First-principles data

* an interstitial N2 molecule in amorphous In-Zn oxide (In:Zn = 1:3), at a site beside a void where it rests at charge 0 as an N2 molecule, with N bonded to Zn at 2.27 Å, and N bonded to no metal, Fermi level at the conduction band minimum, against N2 gas: r²SCAN (remark: a learned potential made the glass; not checked against measurements; without dispersion; one site in one model) ΔE$_{f}$ (charge 0) 1.21 eV
* fluorine substituting for oxygen in amorphous InGaZnO$_{4}$ with a low density of 5.53 g/cm³, O site with d(O–Ga) = 1.86 Å, d(O–Zn) = 1.96 Å, d(O–In) = 2.11 Å in the defect-free cell: HSE06 (relaxed in HSE06) (remark: a learned potential made the glass; not checked against measurements; one site in one model) reaction energy E$_{r}$ for occupying the vacant O site from ½F$_{2}$ (charge state going from 0 to +1, electron chemical potential at the CBM, negative if downhill) -4.39 eV, reaction energy E$_{r}$ for occupying the vacant O site from ½F$_{2}$ (charge state going from +2 to +1, electron chemical potential at the CBM, negative if downhill) -4.63 eV
* YF$_{3}$(010) facet, reaction Y* + 3 F* + 2 Ga(NMe2)3(g) → Y vacancy + YF(NMe2)2(g) + 2 GaF(NMe2)2(g) at a top Y atom (originally bonded to 8 F), simulation cell with a 1.66 nm² cross-section parallel to the surface: r2SCAN+rVV10 (remark: this method missed its lab check on which materials etch) overall energy of reaction per atom etched 7.95 eV
* CN on W(110), 1.14 nm² of surface per periodic cell: rev-vdW-DF2 (remark: a forced packing, past saturation) average formation energy per adsorbate at a coverage of 7.9 nm⁻², relative to gas-phase CH$_{4}$, NH$_{3}$ and H$_{2}$ 1.06 eV
* clean (111) facet of Cu, reaction HfCl4 → HfCl3* + Cl* at a full inhibitor layer of 1,3-dimethylimidazol-2-ylidene (bound by IMe → C5H7N2* + ½ H2; 3.4 per nm²), less one molecule per cell,, A = 1.48 nm², P = 10 Pa: transition-state theory on rev-vdW-DF2//r2SCAN+rVV10 (remark: not checked against measurements; the inhibitors move aside, over an unknown barrier; the product can fall back, so it assumes a further step that takes 1 s; with estimated vibrations) log10 of the net turnover frequency in s⁻¹ at 150 °C, neglecting competing reactions -4.4, log10 of the net turnover frequency in s⁻¹ at 250 °C, neglecting competing reactions -5.9, log10 of the net turnover frequency in s⁻¹ at 350 °C, neglecting competing reactions -6.8
* amorphous In-Ga-Zn-O (In:Ga:Zn = 4:2:3), O atom (of a hydroxyl; neighbours In at 2.08 Å (which has 5 O), In at 2.10 Å (6 O); H at 1.013 Å; 1.01 Å from the defect) at interstitial H (charge -1; as a hydroxyl; nearest metals In at 2.6 Å, In at 2.7 Å, In at 2.8 Å, In at 2.8 Å and Zn at 3.1 Å): r²SCAN (remark: not checked against measurements; a learned potential made the glass; it may ionize in a larger cell; metals trap two of the electrons, and in HSE06 such forms are almost never as stable as charge +1; includes a lasting rearrangement of the glass; without the cell's charged background, about 0.2 eV higher per unit of positive charge; with the core hole its sign may differ) initial-state ΔBE(O 1s) vs. the O mean in the defect-free film 0.12 eV, O 1s BE shift (initial state only, same atom, defective minus pristine) 0.30 eV
* H atom elimination from SiH(OH)$_{3}$ upon gas-phase electron capture to leave the Si(OH)$_{3}$⁻ anion: PBE0-D3(BJ)//ωB97X-D3(BJ) (remark: not checked against measurements) 0 K thermochemical limit for the reaction 2.70 eV
* monoclinic hafnium dioxide, W substituting for Hf ($\mathrm{W_{Hf}}$), charge +1, spin 1/2, about C1 symmetry, nucleus: W with 7 O at 1.91 to 2.21 Å, part of the defect and with the most spin: HSE (remark: transition-metal guests' couplings missed their lab check; much of the isotropic part may be the PAW potential's error; the PAW potential made test molecules' isotropic parts too large; the orbital term is left out, and may be large; the isotropic part lacks core polarization; in a test radical the isotropic part was over 25% off the all-electron value) tungsten-183 principal hyperfine parameter of least magnitude -99.8 MHz, principal ¹⁸³W hyperfine coupling constant (second largest in magnitude) -197 MHz, largest-magnitude principal value of the ¹⁸³W hyperfine tensor -228 MHz